optB88-vdW//rev-vdW-DF2 gives the reaction Rh(CH2CHCH2)* + O* → Rh(CH2CHCH)* + OH* on Rh(100) (remark: the same calculation in rev-vdW-DF2 missed its lab check) a ΔE‡ from the separately adsorbed reactants of 1.01 eV.